Computed values

compound	space group	case	theory	remark	result
monoclinic ZrO2	P21/c	Nb on Zr's site next to Sr on Zr's site, charge 0, spin 1/2, about C1 symmetry, nucleus: O with 1 O at 2.09 Å and 4 Zr at 2.21 to 2.48 Å, 2.09 Å from the atom with the most spin	HSE	this charge is never the stable one	integrated p spin density inside the atomic PAW sphere 0.374 electrons
amorphous SiO₂ with 4.1 OH/nm²	-	reaction O-H* + O-V(NMe2)3* → (O)2V(NMe2)2* + HNMe2 (later ligand exchange; following O-H* + V(NMe2)4 → O-V(NMe2)3* + HNMe2; the grafted V is bonded to one O of the surface), 1.45 nm² cell	r2SCAN+rVV10	one patch of a glass that a learned potential made	d(H–N) at the TS (bond formed) 1.30 angstrom; d(V–O) at the TS (bond formed) 3.46 angstrom; transition-state interatomic distance of the O–H bond broken in the reaction 1.21 angstrom; transition-state interatomic distance of the V–N bond broken in the reaction 1.95 angstrom; lower bound on the TS imaginary frequency 750 cm^-1
TaAl3	I4/mmm	D022 structure, under a constant hydrostatic pressure of 4 GPa, in tension along [100], other stresses relaxed, stress and strain counted from the hydrostatic state	r²SCAN	past the first instability in r2SCAN	shortest Ta–Al bond length at peak stress among bonds present in the unstrained crystal 2.75 angstrom; longest Ta-Al distance at maximum stress among pairs that are neighbours in the undeformed lattice 3.04 angstrom; shortest interatomic distance d(Al–Al) at the highest stress for pairs that were neighbours before straining 2.77 angstrom; maximum Al-Al distance at maximum stress among pairs that are neighbors at zero strain 3.02 angstrom
unfunctionalized (0001) face of hexagonal La₂O₃	-	F atom (bonded to Mo; one of 3 alike) of intact adsorbed MoF6, coverage 0.83 per nm²	r2SCAN on r2SCAN+rVV10 geometries	partly dissociated, with a bond stretched by over 18%; at best metastable, as a reacted form is lower; a bond of the surface opens; a little less sure, as it converged slowly	final-state Bader charge of F, including the core-hole charge 0.06 e; gain in QTAIM electron population of the adsorbate due to the core hole (exaggerates the charge transfer) 0.33